{"formula": "aqueous reaction HF + [Si(OH)3(OAl(OH)3)]⁻ → SiF(OH)3 + [Al(OH)4]⁻", "case": "pure water as a continuum only, non-dissociated solutes at 1 mol/L", "xc": "DLPNO-CCSD(T)/CBS//B3LYP-D4 plus ωB97M-V/SMD solvation", "remark": "checked against only a few measurements; the continuum hydrates HF too weakly; continuum solvation is poor at so high a charge", "Gibbs energy of reaction at 25 °C [kJ/mol]": -10.2}
{"formula": "amorphous In-Zn mixed oxide with a molar In-to-Zn ratio of 1:2", "case": "O atom (bonded to 1 In and 3 Zn; 3.79 Å from the defect) at an O vacancy (charge +2; the missing O was bonded to 1 In and 3 Zn; nearest metals In at 2.3 Å, Zn at 2.4 Å, Zn at 2.5 Å, Zn at 2.7 Å and Zn at 3.3 Å)", "xc": "r²SCAN", "remark": "not checked against measurements; a learned potential made the glass; without the cell's charged background, about 0.2 eV higher per unit of positive charge; with the core hole its sign may differ", "initial-state O 1s binding-energy shift (relative to its element's mean in the defect-free film) [eV]": -0.06, "initial-state O 1s binding-energy shift (relative to the same atom without the defect) [eV]": 0.15}
{"formula": "bare Mo(110)", "case": "reaction SiH3(NiPr2) → SiH2(NiPr2)* + H* (SiH3(NiPr2) = (diisopropylamino)silane) at a full inhibitor layer of aniline (bound by aniline → C6H6N* + ½ H2; 2.6 per nm²), less one molecule per cell,, 1.54 nm² cell", "xc": "rev-vdW-DF2//r2SCAN+rVV10", "remark": "not checked against measurements; other bonds change too", "reaction energy (from the separated reactants to the adsorbed products) [eV]": -3.78}
{"formula": "oxygen vacancy near the a-Al2O3/a-In3GaZn2O8 interface", "case": "d = 2.0 Å from interface 1 into a-Al2O3, first shell 2 Al / 1 In", "xc": "HSE", "remark": "one site in one model; one charge is only metastable; a nearby site is lower; a lower state of another sort isn't counted; includes a wider rearrangement of the stack; not converged with the cell's size; a lower structure may be missing; this method missed its lab check", "transition level above valence band of amorphous Al2O3 (+2/0) [eV]": 2.65, "transition level below conduction band of amorphous Al2O3 (+2/0) [eV]": 2.79}
{"formula": "Bi-substituted Si (Fd-3m, dopant site fraction 3.12%, dopant density 1.5×10²¹ cm⁻³)", "case": "periodic charge-neutral doping, pristine r2SCAN lattice constants, SOC not included", "xc": "HSE06 on r2SCAN geometries", "remark": "not checked against measurements", "dopant scattering potential for electrons (rms matrix element times cell volume, between states 1.15 Å⁻¹ apart and 0.13 eV from the band edge) [eV Å³]": 62}
{"formula": "*H2O → *OH + *H on Ru(10-15) predosed with oxygen to 8.9 atoms nm⁻²", "case": "1.35 nm² of surface per periodic cell", "xc": "rev-vdW-DF2", "remark": "this method missed its lab check on clean surfaces' barriers; the layer rearranges into a higher form than its reference, and a lower one may exist; the search may have missed a lower arrangement of the layer", "activation barrier from the adsorbed reactant [eV]": 1.47, "reverse activation barrier from the separately adsorbed products [eV]": 0.98, "energy of the transition state relative to the gas-phase reactant [eV]": 0.50, "energy of the transition state less that on the clean surface, both relative to the gas [eV]": 0.83}
{"formula": "methylated amorphous SiO2 (a model of SiOCH), with 2.8 Si-CH3 and 1.4 OH per nm²", "case": "reaction O-H* + HfI4 → O-HfI3* + HI, 1.45 nm² cell, gas at 10 Pa", "xc": "transition-state theory on r2SCAN+rVV10", "remark": "this method missed its lab check on sticking probabilities; one patch of a glass that a learned potential made; the slab may have a lower form", "Arrhenius activation energy of the reaction from the adsorbed state (250 °C) [eV]": 0.39, "log10 of the prefactor of the reaction from the adsorbed state in s⁻¹ (250 °C)": 12.5, "log10 of the rate constant of the reaction from the adsorbed state in s⁻¹ (250 °C)": 8.8, "log10 of the reverse rate constant in s⁻¹ (250 °C)": 7.9, "log10 of the reaction probability per collision (250 °C)": -1.3}
{"formula": "the reaction CH2CH* → C2H2* + H* on Si-terminated MnP-type RhSi(011) (axes b < a < c)", "xc": "r2SCAN+rVV10//rev-vdW-DF2", "remark": "not checked against measurements", "reaction energy (each species adsorbed separately) [eV]": -0.02}